{"compound": "Cs2Mg2KTlTe4", "space_group": "Cm", "method": "HSE06", "minimum first-shell coordination distance d_min of K [angstrom]": 3.355, "longest K bond length in the first coordination shell [angstrom]": 3.927}